DFT results

Formula; Space group; Theory; Remark; Result
In2AuMg2; I4/mmm, no. 139; r2SCAN; elastically unstable; "C11 81.0 GPa; C12 37.0 GPa; C13 40.3 GPa; C33 71.5 GPa; C44 -48.4 GPa; C66 28.5 GPa"
NaSc(SO4)2; C2/m; r2SCAN; -; C46 11.7 GPa
CeBr3 (cerium(III) bromide); P63/m, no. 176; r2SCAN+U; -; "C11 39.7 GPa; C12 14.3 GPa; C13 29.7 GPa; C33 59.0 GPa; C44 24.6 GPa"
MnRu; Pm-3m; r2SCAN; -; "C11 302 GPa; C12 159 GPa; C44 155 GPa"
natroxalate (disodium oxalate); -; r2SCAN; -; "C11 52.3 GPa; C12 37.3 GPa; C13 24.4 GPa; C22 114 GPa; C23 24.5 GPa; C33 78.1 GPa"
C4H2CdN2O2; C2/c, no. 15; r2SCAN+rVV10; -; "C11 53.3 GPa; C12 25.3 GPa; C13 46.0 GPa; C22 60.6 GPa; C23 59.9 GPa; C33 106 GPa"
ordered KTe0.5S1.5; P21/c, no. 14; r2SCAN+rVV10; -; C46 -1.8 GPa
IrGe4; P3121, no. 152; r2SCAN; -; "C11 205 GPa; C12 85.7 GPa; C13 71.1 GPa; C33 241 GPa; C44 76.2 GPa; C14 10.0 GPa"
AgRu2Sc8; Imm2, no. 44; r2SCAN; -; "C11 107 GPa; C12 64.2 GPa; C13 61.8 GPa; C22 125 GPa; C23 66.7 GPa; C33 137 GPa"
V3Sb4; C2/m, no. 12; r2SCAN; -; "C11 173 GPa; C12 38.8 GPa; C13 30.9 GPa; C22 150 GPa; C23 52.7 GPa; C33 159 GPa"
CrVTi; Imma, no. 74; r2SCAN; -; "C44 56.9 GPa; C55 24.0 GPa; C66 45.2 GPa"
ZnPdMg4; I422, no. 97; r2SCAN; -; "C11 77.7 GPa; C12 69.9 GPa; C13 36.1 GPa; C33 123 GPa; C44 31.3 GPa; C66 35.6 GPa"